First-principles data

With phonons alone in r2SCAN, at 300 K, we obtain for Pd2Li4HF (P-6m2) an electron λ_mfp (300 K, r2SCAN) of 34.6 nm.
Calculations on Sc2Ba3O5Te (P4/mmm) with HSE06 hybrid DFT yield a ΔHf of -3.06 eV/atom.
Calculations on cubic perovskite PbCsF3 with rev-vdW-DF2 yield a ΔHf of -2.60 eV/atom.
With r2SCAN meta-GGA, we obtain for Tl4TmNa3 (Im-3m) a calculated density of 8.54 g/cm³, an energy relative to competing phases of -4 meV/atom and a DOS(EF) of 0.40 per eV per atom.
With r2SCAN, for one domain at 0 K, we obtain for TaNaO2 (R3m) an absolute value of the piezoelectric charge constant d33 along the c axis of 0.2 pC/N.
With DFT (PBEsol), we obtain for CeRuC2 (Cmcm) a PBEsol temperature derivative of pressure at constant volume and 300 K of 3.35 MPa/K.
With r2SCAN meta-GGA, we obtain for YAgS2 (P21/c) a calculated density of 4.77 g/cm³ and an energy relative to competing phases of 7 meV/atom.
With r2SCAN meta-GGA, we obtain for Ca2IrH6 (P-3m1) a V/N of 10.7 Å³ per atom.
Calculations on AgMgO2 (P63/mmc) with r2SCAN meta-GGA (remark: the magnetic order is undecided) yield a net magnetization of 0.10 μB/atom.
Calculations on BaAlGeH (P3m1) with r2SCAN meta-GGA yield a ΔHf of -0.64 eV/atom.
With r2SCAN+rVV10, we obtain for Ba2CdSe3 (Pnma) a ΔHf of -1.85 eV/atom.
Calculations on PNCl2 (Cmc21) with r2SCAN+D4 yield a net magnetization of 0.00 μB/atom.
With r2SCAN+rVV10, we obtain for K2NaB3F12 (P213) a ΔHf of -3.21 eV/atom.
With r2SCAN meta-GGA, we obtain for Zr2NCl2 (P-3m1) a calculated density of 4.77 g/cm³, an energy relative to competing phases of -9 meV/atom and a DOS(EF) of 0.24 per eV per atom.
With r2SCAN meta-GGA, we obtain for MgCdIn (Imm2) a theoretical bandgap of 0.00 eV.
With r2SCAN+rVV10, we obtain for Nb2Cs2OSe5 (P21) a ΔHf of -1.39 eV/atom.